{"formula": "Ge2N2O", "sg": "Imm2, no. 44", "case": "+1.6% biaxial strain in the (001) plane", "xc": "DFT-LDA", "theoretical E_g [eV]": 2.50}
{"formula": "AgHTe", "sg": "P2_1/m, no. 11", "xc": "HSE06 hybrid DFT", "remark": "doubtful: it relaxed to a cell whose proportions differ from the given one's by over 8%", "theoretical E_g [eV]": 1.35}
{"formula": "V2Se3", "sg": "R-3c, no. 167", "xc": "HSE06 hybrid DFT", "remark": "not the ground state; doubtful", "theoretical E_g [eV]": 0.00}
{"formula": "Fe3IrN", "sg": "Pm-3m, no. 221", "xc": "r2SCAN meta-GGA", "theoretical E_g [eV]": 0.00}